Simulation summary

Task: estimate the DFT-PBEsol result for the (010) face of Sc₇Co₂Se₂ (#44) (slab thickness = 6.9 Å).
Answer: surface energy 1.94 J/m2